Mg3CdHgSeTe4 (P1, no. 1); r2SCAN; transverse speed of sound in a polycrystal 1.710 km/s; elastic Debye temperature 178.7 K